First-principles data

A C atom (in C12H30HfN3; bonded to 2 H, N, C and Hf) of the adsorbed product of the step O-H* + Hf(NEt2)4 → O-Hf(NEt2)3* + HNEt2 on hydroxylated monoclinic HfO2(-111), with 2.3 terminal OH and 2.3 bridging OH per nm² (coverage 0.76 per nm²) was studied in HSE06 ΔSCF on r²SCAN+rVV10 geometries (remark: not checked against measurements; the product may have lower forms), where its core-level C 1s binding-energy shift (relative to C bonded to 2 H, N and C in gaseous Hf(NEt2)4) equals 0.12 eV.

Al(C2H5)I2 adsorbed on Al-terminated γ-TiAl(110) was studied in RPBE//rev-vdW-DF2 (remark: the same calculation in rev-vdW-DF2 missed its lab check on binding energies; some starts fell apart, so it may be short-lived), where its harmonic-oscillator adsorption free energy at 10 Pa, 200 °C equals 0.42 eV, its harmonic-oscillator adsorption free energy at 10 Pa, 300 °C equals 0.70 eV and its harmonic-oscillator adsorption free energy at 10 Pa, 400 °C equals 0.98 eV.